First-principles data

[r2SCAN+rVV10] In4Ga3Al in I4/mmm, (100) surface plane: surface energy σ = 0.56 J/m2
[AMSET without the carriers' screening of phonons (r2SCAN's bands fitted to HSE06's, with spin-orbit coupling)] BaHfS3 (barium hafnium sulfide) in Pnma, temperature: 600, bands: hse06, carriers: electrons, doping: 19: μn at 600 K from AMSET = 14 cm² V⁻¹ s⁻¹, second-best-axis μn at 600 K computed with AMSET = 13 cm² V⁻¹ s⁻¹, relative contribution of polar optical phonons to electron scattering in the pure crystal at 600 K = 99 %, Fröhlich scattering rate for electrons in the pristine material at 600 K = 286.3 per ps, AMSET carrier mobility at an n-type doping level of 10¹⁹ cm⁻³ and T = 600 K = 14 cm² V⁻¹ s⁻¹, AMSET n-type conductivity at 600 K for n = 10¹⁹ cm⁻³ = 22 S/cm
[Boltzmann transport at a constant relaxation time (r2SCAN's bands fitted to HSE06's, with spin-orbit coupling)] In4S3 in C2/m, temperature: 600, bands: hse06, doping: 19: Seebeck coefficient at 600 K and an electron concentration of 10¹⁹ cm⁻³ in the constant relaxation time approximation = -409 uV/K, conductivity effective mass m*c for 10¹⁹ cm⁻³ n-type doping at 600 K = 0.88 m₀, Fermi surface complexity factor at an electron concentration of 10¹⁹ cm⁻³ and 600 K = 1.6, power factor S²σ at optimal electron doping at 600 K for a relaxation time of 10 fs = 17.9 μW/(cm K²), maximum n-type power factor along the best axis at 600 K (τ = 10 fs) = 37.4 μW/(cm K²), n-type power factor anisotropy at 600 K (best-axis peak over worst-axis value at the same doping) = 7.8
[a fit to the RPA's screening (on r2SCAN's bands)] AgMgBe2AlTe5 in C2: inverse range of the dielectric screening = 1.16 Å⁻¹
[G0W0 with spin-orbit coupling] ZnS (zinc(II) sulfide) in P42/mnm: calculated band-gap energy = 3.82 eV [experimental value: ZnS (phase not stated): band gap 3.8 eV (n-type)]
[r²SCAN] BAsO3 in Fdd2: E_f = -1.88 eV/atom
[HSE06 with spin-orbit coupling where it matters, averaged at 300 K, over all directions] Ag3HgVO4 in R3m: ⟨mh*⟩ (HSE06) = 2.17 m₀
[r²SCAN] TaNb2Sn in P4/mmm: E_f = -0.13 eV/atom
[HSE06] chalcopyrite copper gallium telluride: calculated band-gap energy = 1.33 eV [experimental value: band gap 1.24 eV (300 K, p-type)]
[PBEsol] Ru2Ir2BeSi2 in Pnma: density = 12.60 g/cm^3, energy relative to competing phases = 31 meV per atom, total DOS at the Fermi energy = 0.38 per eV per atom
[r2SCAN+rVV10] Zn4In2As3I5 in Cmm2: E_f = -0.47 eV/atom
[r2SCAN+rVV10] AlTe in P-3m1: magnetization M = 0.00 μB/atom
[rev-vdW-DF2] Bi3Sb in R3m: density = 8.93 g/cm^3, energy relative to competing phases = 13 meV per atom, total DOS at the Fermi energy = 0.09 per eV per atom
[r²SCAN] CsHg2AlTe4 in P3121, (0001) surface plane: surface energy σ = 0.14 J/m2
[r2SCAN+U] Li4MoO5 in I4: magnetization M = 0.00 μB/atom
[r2SCAN+rVV10] Pt4SnS6 in R-3m: magnetization M = 0.00 μB/atom
[r2SCANh] Cs2LiTaO4 in Pca21: E_f = -2.49 eV/atom
[PBEsol, quasi-harmonic to first order] LiTiO2 in I41/amd: αL (directional mean, 300 K, PBEsol) = 12.9 ppm/K, mean linear CTE (300–1000 K, PBEsol) = 15.6 ppm/K, Grüneisen γ (PBEsol, 300 K) = 1.79, PBEsol temperature derivative of pressure at constant volume at 300 K = 6.59 MPa/K, (1/a)(da/dT) at 300 K from PBEsol = 10.7 ppm/K, PBEsol linear thermal expansion coefficient along the b axis at 300 K = 10.7 ppm/K
[r2SCAN+rVV10] Na2WO4 in Fd-3m: magnetization M = 0.00 μB/atom
[r²SCAN] Sr2La2Ge2O9 in P21/c: E_f = -2.95 eV/atom
[HSE06 with spin-orbit coupling] Cs2NaCdBiTe in Pmc21: Eg (HSE06+SOC) = 0.61 eV, HSE06 spin splitting at the valence band maximum = 276 meV, linear-in-k spin-splitting parameter of the valence band edge from HSE06 = 3.18 eV Å, Rashba-like share of the spin pattern at the top of the valence band (HSE06 hybrid functional) = 51 %, proportion of spin along one axis at the top of the valence band (HSE06 functional) = 100 %, HSE06-calculated overall uniaxial share of spin polarisation at the valence band edge = 99 %
[r²SCAN] YCu3Be2 in P6/mmm: density = 6.21 g/cm^3, energy relative to competing phases = 15 meV per atom, cohesive energy of the solid = 4.09 eV/atom, total DOS at the Fermi energy = 0.48 per eV per atom
[r2SCAN+D4] 1T-titanium diselenide: T_vis (daylight, 10 nm thick film) = 55 %, spectral bandwidth of optical hyperbolicity = 0.00 eV, CIELAB chroma C*ab = 18, CIE L* = 66, CIE a* = 15, b* (yellowness/blueness) = 10
[r2SCAN+rVV10] NaMo3Tc3Te3Se3S2 in R3: magnetization M = 0.00 μB/atom